Formula; Space group; Case; Theory; Remark; ΔE_sub [eV]
fcc Fe; Fm-3m; substitutional Ag impurity, sublattice concentration 1/27; LDA; doubtful: it includes the strain energy of another functional's geometry; 1.1
monoclinic LiTl2SbCl6; C2/m; Ge-for-Sb substitution, sublattice concentration 1/4; HSE06; -; 0.8
monoclinic LaRh3; C2/m; Pt-for-Rh substitution (site 3 of 3), sublattice concentration 1/27; PET-MAD-S 1.6 (machine-learned potential); -; -0.8
cubic V2W; Fd-3m; Mn-for-vanadium substitution, sublattice concentration 1/16; HSE06; -; 2.0
L12 Ni3Sn; -; W-for-Sn substitution, sublattice concentration 1/8; PET-OMat-S (machine-learned potential); -; 0.2
D022 VAl3; -; Rh-for-vanadium substitution, sublattice concentration 1/9; PET-OMAD-S (machine-learned potential); -; -0.7
rhombohedral TiTa5C3; R3; Mo-for-Ta substitution (site 2 of 3), sublattice concentration 1/20; LDA; doubtful: it includes the strain energy of another functional's geometry; 0.5
hexagonal LiNbO2; P63/mmc; Ce-for-Nb substitution, sublattice concentration 1/8; PBEsol; -; 1.9
rock-salt ZrC; Fm-3m; B substituting for C, 1 in 16; HSE06; -; 1.3
Ca4MgAg; P4/mmm; Cd substituting for Ag, 1 in 4; PBEsol; -; -0.1
triclinic Hg2Zn4STe5; P1; In-for-Zn substitution (site 4 of 4), sublattice concentration 1/12; LDA; doubtful: it includes the strain energy of another functional's geometry; 0.9
Sc4AgCu2Ga; R-3m; Pd substituting for Ag, 1 in 4; PBEsol; -; -1.3